First-principles data

Within r2SCAN ΔSCF on r2SCAN+rVV10 geometries, an N atom (bonded to 2 C and Si) of intact adsorbed SiH(NMe2)3 on bare β-Si3N4(0001) (coverage 0.67 per nm²) (remark: its lab check passed, but had no case like this; the surface is metastable, as it has a lower form; at best metastable, as a reacted form is lower) is found to have an E_B(N 1s) (adsorbate-free surface E_vac = 0, calibrated to one experimental line) of 404.77 eV, a N 1s binding energy shift relative to the substrate peak of 2.14 eV, an initial-state contribution to the N 1s core-level shift relative to the substrate peak of 1.38 eV and a core-hole screening contribution to the N 1s BE shift relative to the substrate signal of 0.76 eV.